Computed values

Q: What does r2SCAN+rVV10//rev-vdW-DF2 give for cyclo[CCH(O)CHCHCHCH](ads) + O(ads) → cyclo[CCCH(O)CHCHCH](ads) + OH(ads) on Ru(101̄1) (remark: not checked against measurements)?
A: The ΔEr (each adsorbed species calculated separately) is 0.52 eV.

Task: estimate the optB88-vdW//rev-vdW-DF2 result for the elementary step NH₃* → NH₂* + H* on C₆H₆-covered Mo(110) with 1.1 preadsorbed C₆H₆ per nm² (slab cell with a surface area of 1.75 nm²) (remark: not checked against measurements).
Answer: ΔEr (each adsorbed species calculated separately) -0.87 eV

Task: estimate the rev-vdW-DF2 result for the reaction CCC* → C2* + C* on Ir(211) (remark: not checked against measurements).
Answer: ΔEr (each adsorbed species calculated separately) -0.75 eV

Q: What does HSE06-D3(BJ)//r2SCAN+rVV10 give for the reaction O-H* + O-HfCl3* → (O)2HfCl2* + HCl (later ligand exchange; following O-H* + HfCl4 → O-HfCl3* + HCl; the grafted Hf is bonded to one O and one OH of the surface) on α-cristobalite SiO₂(101) with 4.9 single Si-OH groups per nm² (in-plane supercell area 1.63 nm²) (remark: not checked against measurements)?
A: The reaction energy to the separated products is 0.74 eV, the ΔE(ads. products), pre-desorption reaction energy is 0.55 eV and the desorption energy E_des (gaseous product) is 0.19 eV.